| crystal | space group | system | functional | result |
|---|---|---|---|---|
| WAlSi | P3212 | - | r²SCAN | interband ε_2 averaged over 800–2500 nm 12 |
| Ag2TeSe2S | Cc | - | HSE | calculated energy gap 1.29 eV |
| Sc7Cl10 | C2/m | - | HSE | calculated direct band gap 0.53 eV |
| KTl5Cl6 | C2/m | - | r²SCAN+rVV10 shifted to the HSE06 gap | n(0) 2.00; optical permittivity ε_opt 4.02; RI at 589 nm 2.08; long-wavelength birefringence 0.003; birefringence Δn at 589 nm 0.004; Abbe coefficient 17 |
| LaMg2Ag | Cmcm | - | r²SCAN | unsigned quadrupole coupling constant (QCC) of Mg 2.54 MHz; highest ν_NQR(Mg) 0.711 MHz; Ag-site V_zz 12.2 ×10²¹ V/m²; η_Q(Ag) 0.02 |
| BaLaBiO4 | Imma | - | r²SCAN | average Bader volume of Ba 29.7 Å3; average Bader volume of La 19.5 Å3; average Bader volume of Bi 19.4 Å3; average Bader volume of O 17.9 Å3 |
| C8H15Cl3N2O4 | P21 | - | r²SCAN + spin-orbit coupling | VB spin splitting 9 meV; CB spin splitting 8 meV |
| Ca6Au5Bi | Cmmm | - | r²SCAN | average volume per atom 24.7 Å3/atom |
| CaGe5Br12 | C2/m | - | r²SCAN+rVV10 | heat of formation -0.84 eV/atom |
| Mg3WIr4 | P4/mmm | - | r²SCAN | N(E_F) including spin-orbit coupling 0.15 per eV per atom; atomization energy per atom with SOC 5.19 eV/atom |
| Rb3SmY2Se6 | C2/m | - | r²SCAN+rVV10 | first-neighbor distance r(Y–Se) 2.89 Å; first-neighbor distance r(Sm–Se) 2.93 Å; first-neighbor distance r(Rb–Se) 3.39 Å |
| La2MgAu4Ge3 | P-4m2 | - | r²SCAN | ρλ figure of merit along the worst transport axis 27.7 ×10⁻¹⁶ Ω m² |
| Sc3InO | Imma | - | r²SCAN | reflectance at 450 nm 49 %; reflectance at 550 nm 45 %; reflectance at 633 nm 49 %; reflectance at 650 nm 50 % |
| Gd3UO4Cl4 | Pmm2 | Gd-155 Mossbauer data | r²SCAN | average Mössbauer isomer shift (IS) referenced to a source in a matrix of SmPd3 0.57 mm/s |
| Y2Pd14B5 | I41/amd | - | r²SCAN | interband contribution to ε_2 at 3 eV 14; interband contribution to ε_2 at 5 eV 6.8 |
| Zr3Si | I4/mmm | - | r²SCAN | Si-site V_zz 0.64 ×10²¹ V/m²; η_Q(Si) 0.00 |
| Pd8Al2Si | C2/m | - | r²SCAN | ρλ figure of merit along the worst transport axis 20.1 ×10⁻¹⁶ Ω m² |
| MgIrIn2 | Cmcm | - | r²SCAN | heat of formation -0.32 eV/atom |
| Sr3GeAs4 | Pnma | - | r²SCAN+rVV10 | first-neighbor distance r(Ge–As) 2.36 Å; first-neighbor distance r(Sr–As) 3.01 Å |
| La5MgRe3O16 | P-1 | - | r²SCAN | elastic constant C45 7.8 GPa; elastic constant C46 3.4 GPa; elastic constant C56 4.4 GPa |
| Sc4IrCu2Ga | R-3m | - | r²SCAN | shear modulus μ 50.5 GPa; modulus of elasticity 131 GPa; Poisson's ratio σ 0.30; mass per unit volume 6.82 g cm⁻³; bulk modulus −V(∂P/∂V) 109 GPa; universal elastic anisotropy (A_U) 0.54 |
| orthorhombic CaVO3 | - | - | r²SCAN+U shifted to the HSE06 gap | calculated offset of the absorption onset above the band gap 0.22 eV; photon energy at which the direct absorption coefficient reaches 10 μm⁻¹ 2.54 eV; optical absorption coefficient for vertical transitions at a wavelength of 589 nm 8.3 per μm; limiting efficiency of a 0.5-micrometre-thick solar cell based on the direct absorption spectrum 20.9 % |
| KFeGaF6 | C2/c | - | r²SCAN+U | Fe local moment 3.50 μB |
| MnSbSe4 | P2/m | - | r²SCAN+rVV10 | Mn 3d orbital occupancy per atom 5.4; manganese 3d band centre (filled states only, Fermi level at zero) -3.55 eV; Sb 5s orbital occupancy per atom 1.7; antimony 5s band centre (filled states only, Fermi level at zero) -9.61 eV; Sb 5p orbital occupancy per atom 2.6; Se 4p orbital occupancy per atom 4.4 |
| SrAg2S2 | P-3m1 | - | r²SCAN | bandgap (r2SCAN, SOC not included) 1.26 eV |
| Y3BiRu4O14 | R-3m | - | HSE | calculated energy gap 1.50 eV |
| LiEuCu2F8 | I422 | - | r²SCAN | electron effective mass in the ab plane 48 m0 |
| Sc4InSiC2 | P-6m2 | - | r²SCAN | In-site V_zz -30.7 ×10²¹ V/m²; η_Q(In) 0.00; unsigned quadrupole coupling constant (QCC) of In 573 MHz; highest ν_NQR(In) 95.5 MHz; Si-site V_zz -10.5 ×10²¹ V/m²; η_Q(Si) 0.00 |
| BaAu2GaGe | P4/nmm | - | r²SCAN | first-neighbor distance r(Au–Ga) 2.64 Å; first-neighbor distance r(Au–Ge) 2.69 Å; first-neighbor distance r(Ba–Ge) 3.44 Å |
| Ba2Zn3Al4Si | P-4m2 | - | r²SCAN | Ba 5p orbital occupancy per atom 5.9; barium 5p band centre (filled states only, Fermi level at zero) -13.29 eV; Zn 3d orbital occupancy per atom 10; zinc 3d band centre (filled states only, Fermi level at zero) -7.38 eV; Al 3p orbital occupancy per atom 2.8; aluminum 3p band centre (filled states only, Fermi level at zero) -2.58 eV |
| Na4CaCl6 | Cmcm | - | r²SCAN | average Bader charge of Na 0.88 e; average Bader charge of Ca 1.63 e; average Bader charge of Cl -0.86 e |
| SrMgAl2Sn | Imm2 | - | r²SCAN | Sr 4d partial density of states at the Fermi level per eV per Sr atom 0.28; Al 3p partial density of states at the Fermi level per eV per Al atom 0.25; Sn 5s partial density of states at the Fermi level per eV per Sn atom 0.085; Sn 5p partial density of states at the Fermi level per eV per Sn atom 0.21 |